{"compound": "Sb-doped m-Hf0.5Zr0.5O2 (P21/c), 12.5 cat% Sb, with 3.12% compensating O vacancies", "system": "relaxed lattice parameters and positions (zero stress), one Hf14Zr14Sb4O62 SQS, no configurational averaging", "method": "r2SCAN+rVV10", "effective coordination number of Sb": 4.2, "mean bond length of antimony atoms [angstrom]": 2.098, "effective coordination number of Hf": 6.4, "mean bond length of hafnium atoms [angstrom]": 2.116, "effective coordination number of Zr": 6.5, "mean bond length of zirconium atoms [angstrom]": 2.136}
{"compound": "anatase-phase TiO2 in which 1 Zn and 2 Sb replace Ti atoms in a cell of 8 formula units", "system": "space group P2, fully optimized lattice, most stable atomic arrangement found", "method": "r2SCAN+rVV10", "remark": "not checked against measurements", "effective coordination number of Sb": 6, "maximum Sb displacement from the ideal position [angstrom]": 0.01, "avg. bond distance for Zn [angstrom]": 2.071, "minimum bond length around Zn [angstrom]": 2.031, "effective coordination number of Zn": 5.7, "maximum Zn displacement from the ideal position [angstrom]": 0.00}